amorphous phase of MgAl2O4, one Ne atom, at one cell's bottleneck, in a ring of 2 Al, 2 Mg and 4 O atoms, centred 1.86 Å from the nearest atom of the undisturbed glass, closest contact Ne to Al 2.13 Å by transition-state theory on r²SCAN+rVV10 (remark: not checked against measurements; a learned potential made the glass; uncertain by an order of magnitude or more; a real film may be far more permeable) → log10(P in mol/m/s/Pa) for the given cell, dilute-gas regime, 25 °C -53.2, log10(P in mol/m/s/Pa) for the given cell, dilute-gas regime, 200 °C -38.8, log10(P in mol/m/s/Pa) for the given cell, dilute-gas regime, 400 °C -31.5
amorphous Si44O66 (SiOₓ, x = 1.5), one NH3 molecule, at one cell's bottleneck, in a ring of 9 Si and 6 O atoms, centred 1.85 Å from the nearest atom of the undisturbed glass, closest contact H to O 1.90 Å by transition-state theory on r²SCAN+rVV10 (remark: not checked against measurements; the glass is a bond-switching model; for the intact gas, which may also react with the glass; uncertain by an order of magnitude or more; a real film may be far more permeable) → log10(P in mol/m/s/Pa) for the given cell, dilute-gas regime, 200 °C -24.7, log10(P in mol/m/s/Pa) for the given cell, dilute-gas regime, 400 °C -21.8, log10(P in mol/m/s/Pa) for the given cell, dilute-gas regime, 900 °C -18.7
amorphous phase of CaMgSi2O6, one He atom, at one cell's bottleneck, in a ring of 1 Ca, 2 Mg, 3 Si and 6 O atoms, centred 1.65 Å from the nearest atom of the undisturbed glass, closest contact He to Ca 2.12 Å by transition-state theory on r²SCAN+rVV10 (remark: not checked against measurements; a learned potential made the glass; bonds of the glass change; uncertain by an order of magnitude or more; a real film may be far more permeable) → log10(P in mol/m/s/Pa) for the given cell, dilute-gas regime, 25 °C -28.1, log10(P in mol/m/s/Pa) for the given cell, dilute-gas regime, 200 °C -22.6, log10(P in mol/m/s/Pa) for the given cell, dilute-gas regime, 400 °C -19.9, log10(P in mol/m/s/Pa) for the given cell, dilute-gas regime, 900 °C -17.1
amorphous phase of ZrSiO4, one Ar atom by transition-state theory on r²SCAN on r²SCAN+rVV10 geometries (remark: not checked against measurements; a learned potential made the glass; uncertain by an order of magnitude or more; a real film may be far more permeable) → median log10 gas permeability over 5 cells (mol·m⁻¹·s⁻¹·Pa⁻¹, dilute limit, 25 °C) -63.0, median log10 gas permeability over 5 cells (mol·m⁻¹·s⁻¹·Pa⁻¹, dilute limit, 200 °C) -45.0, median log10 gas permeability over 5 cells (mol·m⁻¹·s⁻¹·Pa⁻¹, dilute limit, 400 °C) -35.9, median log10 gas permeability over 5 cells (mol·m⁻¹·s⁻¹·Pa⁻¹, dilute limit, 900 °C) -26.6
amorphous phase of InGaZnO4, one Ar atom, at the bottleneck of one simulation cell, centered 1.95 Å from the nearest atom of the unperturbed glass, shortest guest–host contact Ar···O 2.51 Å by transition-state theory on r²SCAN+rVV10 (remark: not checked against measurements; a learned potential made the glass; bonds of the glass change; the gas only turns or shifts at the saddle; the barrier is only a lower bound for its path; a lower path may be missing; the top is approximate, as no saddle converged; uncertain by an order of magnitude or more; a real film may be far more permeable) → log10(P in mol/m/s/Pa) for the given cell, dilute-gas regime, 25 °C -76.8, log10(P in mol/m/s/Pa) for the given cell, dilute-gas regime, 200 °C -53.8, log10(P in mol/m/s/Pa) for the given cell, dilute-gas regime, 400 °C -42.1
amorphous TiSi2O6, one H2O molecule, at one cell's bottleneck, in a ring of 3 Ti, 6 Si and 9 O atoms, centred 2.05 Å from the nearest atom of the undisturbed glass, closest contact H to O 1.85 Å by transition-state theory on r²SCAN+rVV10 (remark: not checked against measurements; a learned potential made the glass; bonds of the glass change; may hold only below about 10^-4 Pa; a lower path may be missing; uncertain by an order of magnitude or more; a real film may be far more permeable) → log10(P in mol/m/s/Pa) for the given cell, dilute-gas regime, 25 °C -20.0
amorphous hydrogenated silicon-rich nitride (SiN:H) with 13 atomic percent hydrogen (simulation cell Si52N56H16), one Ar atom by transition-state theory on r²SCAN on r²SCAN+rVV10 geometries (remark: not checked against measurements; the glass is a bond-switching model; uncertain by an order of magnitude or more; a real film may be far more permeable) → median log10 gas permeability over 5 cells (mol·m⁻¹·s⁻¹·Pa⁻¹, dilute limit, 25 °C) -110.6, median log10 gas permeability over 5 cells (mol·m⁻¹·s⁻¹·Pa⁻¹, dilute limit, 200 °C) -75.0, median log10 gas permeability over 5 cells (mol·m⁻¹·s⁻¹·Pa⁻¹, dilute limit, 400 °C) -57.0
amorphous phase of Hf2Si2O5N2, one Ar atom, at the bottleneck of one simulation cell, centered 1.04 Å from the nearest atom of the unperturbed glass, shortest guest–host contact Ar···O 2.51 Å by transition-state theory on r²SCAN+rVV10 (remark: not checked against measurements; a learned potential made the glass; bonds of the glass change; what the saddle joins is unconfirmed; the top is approximate, as no saddle converged; uncertain by an order of magnitude or more; a real film may be far more permeable) → log10(P in mol/m/s/Pa) for the given cell, dilute-gas regime, 25 °C -91.4, log10(P in mol/m/s/Pa) for the given cell, dilute-gas regime, 200 °C -62.9, log10(P in mol/m/s/Pa) for the given cell, dilute-gas regime, 400 °C -48.5, log10(P in mol/m/s/Pa) for the given cell, dilute-gas regime, 900 °C -33.9
amorphous phase of GeS2, one Ne atom, at the bottleneck of one simulation cell, centered 2.39 Å from the nearest atom of the unperturbed glass, shortest guest–host contact Ne···S 2.75 Å by transition-state theory on r²SCAN+rVV10 (remark: not checked against measurements; a learned potential made the glass; the barrier is only a lower bound for its path; the top is approximate, as no saddle converged; uncertain by an order of magnitude or more; a real film may be far more permeable) → log10(P in mol/m/s/Pa) for the given cell, dilute-gas regime, 25 °C -16.9, log10(P in mol/m/s/Pa) for the given cell, dilute-gas regime, 200 °C -15.6, log10(P in mol/m/s/Pa) for the given cell, dilute-gas regime, 400 °C -14.8
SiO2 (amorphous, ordinary density, from bond switching), one Xe atom, at one cell's bottleneck, in a ring of 7 Si and 7 O atoms, centred 2.19 Å from the nearest atom of the undisturbed glass, closest contact Xe to O 2.77 Å by transition-state theory on r²SCAN+rVV10 (remark: not checked against measurements; the glass is a bond-switching model; uncertain by an order of magnitude or more; a real film may be far more permeable) → log10(P in mol/m/s/Pa) for the given cell, dilute-gas regime, 25 °C -69.6, log10(P in mol/m/s/Pa) for the given cell, dilute-gas regime, 200 °C -49.3, log10(P in mol/m/s/Pa) for the given cell, dilute-gas regime, 400 °C -39.0, log10(P in mol/m/s/Pa) for the given cell, dilute-gas regime, 900 °C -28.6
amorphous GeSe, one Ar atom, at one cell's bottleneck, in a ring of 8 Ge and 5 Se atoms, centred 1.97 Å from the nearest atom of the undisturbed glass, closest contact Ar to Se 2.93 Å by transition-state theory on r²SCAN+rVV10 (remark: not checked against measurements; a learned potential made the glass; the top is approximate, as no saddle converged; uncertain by an order of magnitude or more; a real film may be far more permeable) → log10(P in mol/m/s/Pa) for the given cell, dilute-gas regime, 25 °C -40.1, log10(P in mol/m/s/Pa) for the given cell, dilute-gas regime, 200 °C -30.4, log10(P in mol/m/s/Pa) for the given cell, dilute-gas regime, 400 °C -25.5
amorphous phase of As2Se3, one NO molecule, at the bottleneck of one simulation cell, centered 2.6 Å from the nearest atom of the unperturbed glass, shortest guest–host contact N···As 2.49 Å by transition-state theory on r²SCAN+rVV10 (remark: not checked against measurements; a learned potential made the glass; the search can miss sites where the gas takes an electron or reacts; the gas only turns or shifts at the saddle; the barrier is only a lower bound for its path; uncertain by an order of magnitude or more; a real film may be far more permeable) → log10(P in mol/m/s/Pa) for the given cell, dilute-gas regime, 25 °C -22.2, log10(P in mol/m/s/Pa) for the given cell, dilute-gas regime, 200 °C -19.8, log10(P in mol/m/s/Pa) for the given cell, dilute-gas regime, 400 °C -18.5
amorphous phase of GeSe2, one HCl molecule, at the bottleneck of one simulation cell, centered 1.99 Å from the nearest atom of the unperturbed glass, shortest guest–host contact H···Se 2.02 Å by transition-state theory on r²SCAN+rVV10 (remark: not checked against measurements; a learned potential made the glass; a lower path may be missing; uncertain by an order of magnitude or more; a real film may be far more permeable) → log10(P in mol/m/s/Pa) for the given cell, dilute-gas regime, 200 °C -20.8, log10(P in mol/m/s/Pa) for the given cell, dilute-gas regime, 400 °C -19.1
borosilicate glass with four B to 15 Si (modelled as Si30B8O72), one H2O molecule by transition-state theory on PBE0-D3(BJ) on r²SCAN+rVV10 geometries (remark: not checked against measurements; the glass is a bond-switching model; may hold only below about 10^5 Pa; uncertain by an order of magnitude or more; a real film may be far more permeable; in some cells what the saddle joins is unconfirmed, or the barrier is only a lower bound for its path, or a lower path may be missing) → median log10 gas permeability over 5 cells (mol·m⁻¹·s⁻¹·Pa⁻¹, dilute limit, 25 °C) -20.9
amorphous phase of Sc2O3, one H2 molecule by transition-state theory on PBE0-D3(BJ) on r²SCAN+rVV10 geometries (remark: not checked against measurements; a learned potential made the glass; for the intact gas, which may also react with the glass; uncertain by an order of magnitude or more; a real film may be far more permeable; in some cells the top is approximate, as no saddle converged, or a lower path may be missing) → median log10 gas permeability over 5 cells (mol·m⁻¹·s⁻¹·Pa⁻¹, dilute limit, 25 °C) -48.1, median log10 gas permeability over 5 cells (mol·m⁻¹·s⁻¹·Pa⁻¹, dilute limit, 200 °C) -35.5, median log10 gas permeability over 5 cells (mol·m⁻¹·s⁻¹·Pa⁻¹, dilute limit, 400 °C) -29.1